According to GGA-PBE, the neutral hafnium vacancy (V_Hf) in Hf₃InN₄ (space group Pm-3m, cubic) (32-atom supercell) has an electronic density of states near the Fermi level (within about 0.4 eV) of 0.190 states/eV per atom.

At the GGA-PBE level, the (001) surface of ullmannite-type PdSbTe (6.6 Å thick) shows a specific surface energy of 0.43 J/m^2.

According to B3LYP, MnNiP₂S₆ (space group C2, monoclinic) has a calculated largest spacing between adjacent energy levels near the Fermi level of 2.313 eV, a calculated gap between the highest occupied and lowest unoccupied levels of 2.313 eV and a largest single-site spin moment (m_max) of 4.377 μ_B.

At the r²SCAN level, a (001) film of CaSi (about 10 Å thick, with Sc for the outermost Ca) shows a work function Φ of 3.67 eV.

At the GGA-PBEsol level, iron incorporated on the nickel sublattice (Fe_Ni) in CoPt₂NiSi₄ (space group Pm, monoclinic) (on 1 of 4 sublattice sites) shows a ΔE_sub of -0.02 eV.

At the HSE06@PBE level, SnGe₇Se₅Te₂S (space group Pm, monoclinic) shows a calculated energy band gap of 0.98 eV.

According to GGA-PBEsol, Al substituting for Si (site 3 of 3) in SnSi5Ge6 (space group P-4m2) (20% Al) has a calculated gap between the highest occupied and lowest unoccupied levels of 0.000 eV.

According to r2SCAN+D3(BJ), the (110) surface of Sr₂HfSiO₆ (space group Fm-3m, cubic) (8.2 Å thick) has an E_vac − E_CBM of 3.70 eV.

At the GGA-PBEsol level, the neutral germanium vacancy (V_Ge) in rutile GeO₂ (O-rich environment, 24 atoms per supercell) (remark: doubtful: it includes the strain energy of another functional's geometry) shows a formation energy of 6.30 eV.

According to r²SCAN, the neutral lead vacancy (V_Pb) in wulfenite (PbMoO₄) (space group I4₁/a, tetragonal) (24-atom simulation cell, with respect to the elemental phases) has a formation energy of 5.86 eV.

At the revPBE+D3 level, K₃NaTeSO₈ (space group P3m1, trigonal) shows a calculated energy band gap of 2.70 eV.

At the GGA-PBEsol level, the neutral nitrogen vacancy (V_N) (site 2 of 4) in ordered In₀.₂₅Al₀.₇₅N (space group P3m1, trigonal) (32-atom supercell) (remark: doubtful) shows a net magnetic moment of the simulation cell (spin only) of 0.500 μ_B and a largest single-site spin moment (m_max) of 0.013 μ_B.